Simulation summary

With r2SCAN meta-GGA, we obtain for Mn on Li's site in ferroelectric LiTaO3 (R3c) (remark: this charge state isn't settled) a distance from the Mn atom to its nearest neighbour, O (charge +3) of 1.91 Å, a displacement of the Mn atom from the lattice site (charge +3) of 0.27 Å, a distance from the Mn atom to its nearest neighbour, O (charge +2) of 1.93 Å, a displacement of the Mn atom from the lattice site (charge +2) of 0.17 Å, a distance from the Mn atom to its nearest neighbour, O (charge +1) of 2.06 Å and a displacement of the Mn atom from the lattice site (charge +1) of 0.06 Å.